Computed values

Task: estimate the r2SCAN+rVV10 with HSE06 band edges + a polaron self-interaction correction result for silver at the magnesium position (Ag_Mg) in ordered Mg₀.₅Zn₀.₅Se in No. 115 (an ordered alloy, in the growth that favours it most, with chemical potentials relative to the elements of -0.15 eV for Ag and -2.88 eV for Mg) (remark: not checked against measurements).
Answer: formation energy with Fermi level at valence band top (charge 0) 0.73 eV

Task: estimate the r2SCAN with HSE06 band edges result for Fe on Zr's site in HfZrO4 in P-1 (an ordered alloy, in the growth that favours it most, with chemical potentials relative to the elements of -2.59 eV for Fe and -9.04 eV for Zr) (remark: a lower state may be missing; not checked against measurements).
Answer: formation energy with Fermi level at valence band top (charge +4) 1.11 eV

Task: estimate the r2SCAN with HSE06 band edges result for platinum at the yttrium position (Pt_Y) in YAl₃N₄ in No. 8 (an ordered alloy, in the growth that favours it most, with chemical potentials relative to the elements of -0.45 eV for Pt and -2.89 eV for Y) (remark: the host itself is unstable; the chemical potentials are unsure; not checked against measurements).
Answer: formation energy with Fermi level at valence band top (charge +2) 0.65 eV, formation energy with Fermi level at valence band top (charge +1) 1.41 eV, formation energy with Fermi level at valence band top (charge 0) 2.97 eV, formation energy with Fermi level at valence band top (charge -1) 5.16 eV, formation energy with Fermi level at valence band top (charge -2) 8.15 eV and formation energy with Fermi level in mid gap 2.97 eV

Q: What does HSE06 give for the carbon interstitial (Cᵢ) in B1 lead sulfide (with the pure elements as reservoirs) (remark: a lower state may be missing; not checked against measurements)?
A: The formation energy with Fermi level at valence band top (charge -2) is 5.94 eV.

Q: What does r2SCAN with HSE06 band edges give for Na on In's site in InAlP2 in P-4m2 (in the growth that favours it most, with chemical potentials relative to the elements of -0.73 eV for Na and -0.47 eV for In) (remark: not checked against measurements)?
A: The formation energy with Fermi level at valence band top (charge 0) is 3.11 eV, the formation energy with Fermi level at valence band top (charge -1) is 3.40 eV, the formation energy with Fermi level at valence band top (charge -2) is 4.38 eV and the formation energy with Fermi level in mid gap is 2.11 eV.

Q: What does r2SCAN with HSE06 band edges give for silver at the gallium position (Ag_Ga) in ordered Ga₀.₂₅Al₀.₇₅P in No. 215 (an ordered alloy, in the growth that favours it most, with chemical potentials relative to the elements of 0 eV for Ag and -0.97 eV for Ga) (remark: not checked against measurements)?
A: The formation energy with Fermi level at valence band top (charge +1) is 1.94 eV, the formation energy with Fermi level at valence band top (charge 0) is 2.18 eV and the formation energy with Fermi level at valence band top (charge -2) is 4.34 eV.

Task: estimate the r2SCAN+rVV10 with HSE06 band edges result for chlorine at the arsenic position (Cl_As) in ordered AlSb₀.₅As₀.₅ in No. 115 (an ordered alloy, in the growth that favours it most, with chemical potentials relative to the elements of -2.47 eV for Cl and -1.22 eV for As) (remark: the defect may not keep this charge in a larger cell; not checked against measurements).
Answer: formation energy with Fermi level at valence band top (charge -1) 4.15 eV

Q: What does r2SCAN with HSE06 band edges give for the lithium interstitial (Liᵢ) in zinc-blende ZnS in No. 216 (in the growth that favours it most, with chemical potentials relative to the elements of -1.28 eV for Li) (remark: a lower state may be missing; not checked against measurements)?
A: The formation energy with Fermi level at valence band top (charge +1) is -1.20 eV and the formation energy with Fermi level in mid gap is 0.49 eV.

Q: What does r2SCAN+rVV10 with HSE06 band edges give for beryllium at the cadmium position (Be_Cd) in wurtzite cadmium sulfide in No. 186 (in the growth that favours it most, with chemical potentials relative to the elements of -0.9 eV for Be and 0 eV for Cd) (remark: not checked against measurements)?
A: The formation energy with Fermi level at valence band top (charge +2) is 0.91 eV, the formation energy with Fermi level at valence band top (charge 0) is 0.50 eV and the formation energy with Fermi level in mid gap is 0.50 eV.

Task: estimate the HSE06 result for interstitial Al in Zn4SeS3 in P-43m (an ordered alloy, with the pure elements as reservoirs) (remark: a lower state may be missing; the guest may have taken a host atom's site; not checked against measurements).
Answer: formation energy with Fermi level at valence band top (charge +1) 1.43 eV

Q: What does r2SCAN with HSE06 band edges give for Cr on Dy's site in Dy2O3 in Ia-3 (on the 8a site with 6 O neighbours at a mean 2.28 Å, in the growth that favours it most, with chemical potentials relative to the elements of -4.84 eV for Cr and -7.83 eV for Dy) (remark: the guest's 4f shell is frozen; not checked against measurements)?
A: The formation energy with Fermi level at valence band top (charge -3) is 17.48 eV and the formation energy with Fermi level in mid gap is 1.48 eV.

Task: estimate the r2SCAN with HSE06 band edges result for Mo on In's site in InAl3P4 in P-43m (an ordered alloy, in the growth that favours it most, with chemical potentials relative to the elements of -0.66 eV for Mo and 0 eV for In) (remark: not checked against measurements).
Answer: formation energy with Fermi level at valence band top (charge +3) 2.05 eV, formation energy with Fermi level at valence band top (charge +2) 1.62 eV, formation energy with Fermi level at valence band top (charge +1) 1.51 eV, formation energy with Fermi level at valence band top (charge 0) 3.02 eV, formation energy with Fermi level at valence band top (charge -1) 5.11 eV and formation energy with Fermi level at valence band top (charge -2) 8.06 eV

Task: estimate the r2SCAN with HSE06 band edges result for manganese at the germanium position (Mn_Ge) in alpha-quartz germanium dioxide (in the growth that favours it most, with chemical potentials relative to the elements of -4.29 eV for Mn and -3.08 eV for Ge) (remark: a lower state may be missing; the defect may not keep this charge in a larger cell; an unsure finite-size correction; not checked against measurements).
Answer: formation energy with Fermi level at valence band top (charge +3) -0.56 eV

Q: What does r2SCAN+rVV10 with HSE06 band edges give for scandium at the molybdenum position (Sc_Mo) in 3R-molybdenum disulfide (in the growth that favours it most, with chemical potentials relative to the elements of -5.54 eV for Sc and -2.97 eV for Mo) (remark: not checked against measurements)?
A: The formation energy with Fermi level at valence band top (charge -1) is 2.94 eV, the formation energy with Fermi level at valence band top (charge -2) is 3.83 eV and the formation energy with Fermi level in mid gap is 2.23 eV.

Task: estimate the r2SCAN+rVV10 with HSE06 band edges result for C on Mg's site in Mg3CdTe4 in P-43m (an ordered alloy, in the growth that favours it most, with chemical potentials relative to the elements of 0 eV for C and -1.96 eV for Mg) (remark: an unsure finite-size correction; not checked against measurements).
Answer: formation energy with Fermi level at valence band top (charge -3) 12.44 eV and formation energy with Fermi level at valence band top (charge -4) 15.83 eV

Q: What does r2SCAN with HSE06 band edges give for erbium at the tantalum position (Er_Ta) in ferroelectric lithium tantalate in No. 161 (in the growth that favours it most, with chemical potentials relative to the elements of -8.34 eV for Er and -8.51 eV for Ta) (remark: the guest's 4f shell is frozen; not checked against measurements)?
A: The formation energy with Fermi level at valence band top (charge +2) is 2.15 eV, the formation energy with Fermi level at valence band top (charge -2) is 6.89 eV and the formation energy with Fermi level in mid gap is 1.45 eV.

Q: What does r2SCAN+rVV10 with HSE06 band edges give for vanadium at the antimony position in antimonselite (antimony selenide) (on the 4c site with 5 Se neighbours at a mean 2.84 Å, in the growth that favours it most, with chemical potentials relative to the elements of -2.58 eV for V and -0.71 eV for Sb) (remark: not checked against measurements)?
A: The formation energy with Fermi level at valence band top (charge +2) is 0.07 eV, the formation energy with Fermi level at valence band top (charge +1) is 0.35 eV, the formation energy with Fermi level at valence band top (charge 0) is 0.93 eV, the formation energy with Fermi level at valence band top (charge -1) is 1.76 eV and the formation energy with Fermi level in mid gap is 0.93 eV.

Task: estimate the HSE06 result for interstitial Fe in ZrO2 in P42/nmc (with the pure elements as reservoirs) (remark: a lower state may be missing; a hybrid suits this metal reservoir poorly; not checked against measurements).
Answer: formation energy with Fermi level at valence band top (charge -2) 14.97 eV

Q: What does r2SCAN with HSE06 band edges give for phosphorus at the gallium position (P_Ga) in ordered Ga₀.₈₇₅Al₀.₁₂₅As in No. 216 (an ordered alloy, on the 4a site with 4 As neighbours at a mean 2.46 Å, in the growth that favours it most, with chemical potentials relative to the elements of -0.24 eV for P and -0.9 eV for Ga) (remark: the defect may not keep this charge in a larger cell; not checked against measurements)?
A: The formation energy with Fermi level at valence band top (charge -1) is 4.18 eV.

Task: estimate the r2SCAN with HSE06 band edges result for niobium at the boron position (Nb_B) in cubic boron nitride (in the growth that favours it most, with chemical potentials relative to the elements of -0.86 eV for Nb and -0.84 eV for B) (remark: not converged with the cell's size; not checked against measurements).
Answer: formation energy with Fermi level at valence band top (charge +1) 7.22 eV, formation energy with Fermi level at valence band top (charge 0) 10.75 eV, formation energy with Fermi level at valence band top (charge -1) 17.01 eV and formation energy with Fermi level in mid gap 10.12 eV

Q: What does r2SCAN with HSE06 band edges give for lead at the barium position (Pb_Ba) in tetragonal barium titanate in No. 99 (in the growth that favours it most, with chemical potentials relative to the elements of 0 eV for Pb and -4.29 eV for Ba) (remark: the perfect host is probably unstable at 0 K; not checked against measurements)?
A: The formation energy with Fermi level at valence band top (charge 0) is 0.05 eV and the formation energy with Fermi level in mid gap is 0.05 eV.

Task: estimate the r2SCAN with HSE06 band edges result for interstitial As in Al7BN8 in Cm (an ordered alloy, in the growth that favours it most, with chemical potentials relative to the elements of 0 eV for As) (remark: a lower state may be missing; not checked against measurements).
Answer: formation energy with Fermi level at valence band top (charge +1) 2.66 eV

Task: estimate the r2SCAN with HSE06 band edges result for bromine at the fluorine position (Br_F) in alpha-calcium fluoride (in the growth that favours it most, with chemical potentials relative to the elements of -3.53 eV for Br and -6.36 eV for F) (remark: an unsure finite-size correction; not checked against measurements).
Answer: formation energy with Fermi level at valence band top (charge +2) -1.81 eV

Q: What does r2SCAN+rVV10 with HSE06 band edges give for silicon at the sulfur position (Si_S) in CdI2-type hafnium disulfide (in the growth that favours it most, with chemical potentials relative to the elements of -0.34 eV for Si and -1.85 eV for S) (remark: not checked against measurements)?
A: The formation energy with Fermi level at valence band top (charge 0) is 3.60 eV, the formation energy with Fermi level at valence band top (charge -1) is 5.03 eV and the formation energy with Fermi level at valence band top (charge -2) is 6.63 eV.